1. V4SbSe8 (space group #119), neutral hydrogen interstitial, periodic cell with 26 atoms: HSE net spin moment of the cell 9.369 μB, largest spin moment on one atom 1.757 μB
2. CsH4AlO2F4 (space group C2/c), neutral H interstitial, 24-atom cell: optPBE-vdW net spin moment of the cell 1 μB
3. Y3In3Ga2N8 (space group #6), neutral gallium monovacancy (site 1 of 2), periodic cell with 32 atoms: r²SCAN net spin moment of the cell 3 μB, largest spin moment on one atom 0.678 μB
4. CsLi2YBr6 (space group #1), neutral bromine monovacancy (site 6 of 6), periodic cell with 30 atoms: BEEF-vdW net spin moment of the cell 1 μB, largest spin moment on one atom 0.242 μB
5. ordered Ga0.2Al0.8As0.4Sb0.6 (space group #160), zinc-on-gallium substitution, 25% Zn doping: r²SCAN (remark: doubtful: the moment doesn't fit the electron count, so bands are partly filled on this k-mesh) net spin moment of the cell 0.556 μB, largest spin moment on one atom 0.057 μB
6. ordered ZnSe0.5Te0.5 (space group #25), neutral tellurium on the zinc site (next to 4 Te), periodic cell with 24 atoms: GGA-PBEsol (remark: doubtful) net spin moment of the cell 0.200 μB, largest spin moment on one atom 0.033 μB
7. Lu2TaNbO8 (space group P2), Ti substituting for Lu (site 2 of 2), 1 in 4: GGA-PBEsol net spin moment of the cell 1 μB, largest spin moment on one atom 0.536 μB
8. Na2MnP2O7 (space group P-1), Cd substituting for Na (5-fold site), 1 in 8: GGA-PBEsol (remark: doubtful: two programs disagree under PBEsol) net spin moment of the cell 19 μB
9. LiCuIn2Se4 (space group #121), neutral indium monovacancy, periodic cell with 32 atoms: r2SCAN+rVV10 (remark: doubtful: the moment doesn't fit the electron count, so bands are partly filled on this k-mesh) net spin moment of the cell 2.862 μB, largest spin moment on one atom 0.226 μB
10. ScAlO3 perovskite (space group Pnma), Fe substituting for Al, 1 in 8: PBEsol+U net spin moment of the cell 5 μB, largest spin moment on one atom 4.284 μB
11. BaZrO3 (space group #74), bismuth-on-zirconium substitution, sublattice concentration 1/8: GGA-PBEsol (remark: doubtful) net spin moment of the cell 0.110 μB, largest spin moment on one atom 0.018 μB
12. PbCd7S8 (space group #38), arsenic-on-sulfur substitution (site 3 of 4), 3.12% As doping: r²SCAN net spin moment of the cell 1 μB, largest spin moment on one atom 0.226 μB
13. Pd2OCl2 (space group I41/amd), neutral Cl vacancy, 30-atom cell: r²SCAN net spin moment of the cell 1 μB, largest spin moment on one atom 0.231 μB
14. WSe2 (space group P-6m2), neutral W vacancy (site 2 of 3), 36-atom cell: rVV10 (remark: doubtful) net spin moment of the cell 0.106 μB, largest spin moment on one atom 0.013 μB
15. beta-Al2TiO5, tellurium-on-aluminum substitution, sublattice concentration 1/12: r²SCAN (remark: doubtful: two programs disagree under PBEsol) net spin moment of the cell 1 μB
16. wurtzstannite Cu2ZnSnS4, iodine-on-sulfur substitution (site 3 of 3), sublattice concentration 1/16: GGA-PBEsol (remark: doubtful: two programs disagree under PBEsol) net spin moment of the cell 0.918 μB
17. alpha-MoO3 (space group Pnma), Ag substituting for Mo, 12.5% Ag: DFT-LDA (remark: doubtful: the moment doesn't fit the electron count, so bands are partly filled on this k-mesh) net spin moment of the cell 2.541 μB, largest spin moment on one atom 1.039 μB
18. ZrS3 (space group #11), magnesium-on-zirconium substitution, sublattice concentration 1/8: r2SCAN+D3(BJ) net spin moment of the cell 2 μB, largest spin moment on one atom 0.281 μB
19. monazite-type LaAsO4 (space group #14), silicon-on-arsenic substitution, sublattice concentration 1/4: r2SCAN+D3(BJ) net spin moment of the cell 1 μB, largest spin moment on one atom 0.617 μB
20. SrBi2O6 (space group #162), magnesium-on-bismuth substitution, sublattice concentration 1/6: r²SCAN net spin moment of the cell 3 μB, largest spin moment on one atom 0.470 μB
21. pyrite-type ZnO2, arsenic-on-zinc substitution, sublattice concentration 1/16: LC-ωPBE (remark: doubtful) net spin moment of the cell 0.250 μB, largest spin moment on one atom 0.032 μB
22. triclinic CaSi2O5, vanadium-on-silicon substitution (site 5 of 5), sublattice concentration 1/8: MS1 net spin moment of the cell 1 μB, largest spin moment on one atom 0.951 μB
23. Na2SnBr4 (space group Cmmm), neutral Br vacancy (5-fold site), 28-atom cell: DFT-LDA net spin moment of the cell 1 μB, largest spin moment on one atom 0.656 μB
24. KAuCdS2 (space group #13), arsenic-on-sulfur substitution, sublattice concentration 1/12: GGA-PBEsol net spin moment of the cell 1 μB, largest spin moment on one atom 0.262 μB